Calculations on tetragonal Eu2Rh2Al8SiGe3 (I4mm, tetragonal) with DFT (PBEsol) yield a magnetization M of 0.85 Bohr magnetons per atom. With PET-OMat-S (machine-learned potential), we obtain for rhombohedral MoFeIrSi (R3m, rhombohedral) an E_f of -0.26 eV/atom. With optPBE-vdW, we obtain for tetragonal W3Mo3Pt2 (P-4m2, tetragonal) a DOS within ~0.2 eV of EF of 0.848 states/eV per atom. Calculations on orthorhombic Fe5In (Cmmm, orthorhombic) with MACE-MPA-0 (machine-learned potential) (remark: without LO-TO splitting) yield a highest Γ-point phonon frequency of 280 cm⁻¹. Calculations on Be4MgTe5 (I-4m2) with PET-OMat-S+D3(BJ) (machine-learned potential) yield a V/N of 23.7 Å3/atom. Calculations on tetragonal PtTeO (P4/mmm, tetragonal) with PET-OMat-S (machine-learned potential) yield a bulk modulus of 124 GPa. Calculations on Sc2MoS (R-3m) with SevenNet-l3i5 (machine-learned potential) yield a wavenumber of the lowest-lying optical phonon at the Brillouin zone centre (negative if imaginary) of -81.74 cm⁻¹. With PET-OMat-S (machine-learned potential), we obtain for orthorhombic Zr2NbMn2 (Immm, orthorhombic) an arithmetic mean of the Voigt and Reuss shear moduli of 36.61 GPa, a VRH Young's modulus of 100.7 GPa, a Poisson's ratio (Voigt–Reuss–Hill average) of 0.375, an isotropic aggregate VP of 5.023 km s⁻¹, a vt (polycrystal) of 2.243 km s⁻¹ and a Debye characteristic temperature from elastic data of 289.8 K. Calculations on monoclinic Ta4ReS10 (Cm, monoclinic) with MACE-MPA-0 (machine-learned potential) (remark: doubtful: it includes the strain energy of another functional's geometry) yield an E_f of -0.94 eV/atom. Calculations on triclinic Ag2AlFeCl6I2 (P1, triclinic) (non-spin-polarized) with DFT (PBEsol) yield an energy relative to the ferromagnetically initialized state of 1706 meV per Fe atom. Calculations on tetragonal BaMoS4 (I41/a, tetragonal) with optPBE-vdW yield an E_f of -1.21 eV/atom. With optPBE-vdW, we obtain for tetragonal LuWO4 (I41/a, tetragonal) (remark: doubtful: it includes the strain energy of another functional's geometry) an E_f of -2.83 eV/atom. Calculations on cubic KRbU2O6 (Fm-3m, cubic) (uniaxial strain ε = +3% along [111]) with sX-LDA yield a maximum local spin moment of 1.308 μ_B. With GW (G₀W₀@r²SCAN), we obtain for monoclinic BaSrLaTaO6 (Cm, monoclinic) a calculated lowest direct bandgap of 5.490 eV and a 50th-percentile optical transition energy of 9.918 eV. Calculations on rhombohedral Si7C6Ge (R3m, rhombohedral) with GFN1-xTB (tight binding) yield a V/N of 13.1 Å3/atom. With DFT (PBEsol), we obtain for rhombohedral Mg3Pb4S7 (R-3m, rhombohedral) ([1-100]–[0001] shear strain: +2.25%) a DOS within ~0.4 eV of EF of 0.043 states/eV per atom, a strain energy Es of 1.684 meV per atom and a tangential stress of 1.086 GPa. Calculations on rhombohedral CsIF6 (R-3, rhombohedral) with hybrid DFT (HSE06) yield a calculated lowest direct bandgap of 5.437 eV and a 50th-percentile optical transition energy of 10.26 eV. Calculations on Cd2SSe (C2/m) with hybrid DFT (HSE06) yield a calculated E_gap of 0.63 eV. Calculations on tetragonal Ni6CuAgGa4 (I4/mmm, tetragonal) ((100) in-plane biaxial strain of +3%, no out-of-plane cell relaxation) with DFT (r2SCAN) yield a DOS within ~0.4 eV of EF of 0.509 states/eV per atom, a strain energy Es of 23.68 meV per atom and an average in-plane stress (tensile positive) of 9.597 GPa. With DFT (LDA), we obtain for tetragonal YFe2Al2 (I4/mmm, tetragonal) (non-spin-polarized) (remark: doubtful: it includes the strain energy of another functional's geometry) an energy relative to the ferromagnetically initialized state of 19.03 meV per Fe atom. Calculations on ordered chalcopyrite ZnSnP2 (+1% (110) biaxial strain) with PBEsol+D3 yield a V/N of 22.4 Å3/atom. With DFT (LDA), we obtain for tetragonal Mg2Ti2Ir2InAl (P-4m2, tetragonal) (+1% (001) biaxial strain) a calculated E_gap of 0.77 eV. With DFT (r2SCAN), we obtain for Nb5Pb (Cmmm) a V/N of 18.9 Å3/atom. With DFT (PBEsol), we obtain for La2Ru3CoAl4 (P-4m2) (on the lattice of La2Ru3CoGa4) a bulk modulus of 118 GPa. Calculations on Ba2AlSnAs (P21/m) with hybrid DFT (HSE06) yield a calculated E_gap of 0.47 eV. Calculations on cubic Mn3Pt (Pm-3n, cubic) with SevenNet-l3i5 (machine-learned potential) yield an arithmetic mean of the Voigt and Reuss shear moduli of 26.90 GPa, a VRH Young's modulus of 75.14 GPa, a stiffness matrix element C11 of 157.2 GPa, a stiffness matrix element C12 of 103.3 GPa, a stiffness matrix element C44 of 26.88 GPa and a Poisson's ratio (Voigt–Reuss–Hill average) of 0.397. Calculations on orthorhombic In3GaTe4 (Pmmm, orthorhombic) with DFT (LDA) yield a DOS within ~0.2 eV of EF of 0.455 states/eV per atom. Calculations on hexagonal KSnBi (P63mc, hexagonal) with PET-MAD-S 1.6 (machine-learned potential) yield an E_f of -0.36 eV/atom. Calculations on orthorhombic IrBiTe (Pmn21, orthorhombic) with DFT (r2SCAN) yield a calculated E_gap of 0.00 eV. With DFT (r2SCAN), we obtain for hcp Pd (P63/mmc, hexagonal) a D_calc of 11.74 g/cc, an average nearest-neighbor distance ⟨dNN⟩ of 2.742 angstrom, a cell length a of 2.742 angstrom, a unit-cell parameter c of 4.624 angstrom and an average distance from the Pd site to its 12 nearest neighbors of 2.772 angstrom. Experimentally, Pd (Fm-3m) has a density of 12.02 g/cm³ (wrought metal). Calculations on orthorhombic Mg6S5Se (C222, orthorhombic) with DFT (PBEsol) yield a calculated E_gap of 3.09 eV. With SCAN, we obtain for orthorhombic Mo2IrCo5 (Amm2, orthorhombic) ([010]–[100] shear strain: +1.5%) a DOS within ~0.2 eV of EF of 0.546 states/eV per atom, a spin polarisation near the Fermi level of 18.68 % and a maximum local spin moment of 1.170 μ_B.